First-principles data

## Co at the Σ7 (111) twist grain boundary in fcc Cu, one solute atom per 1.16 nm²
RPBE results
remark: the same calculation in r2SCAN missed its lab check
E_seg,min (from a bulk Cu substitutional site, negative if bound): 0.00 eV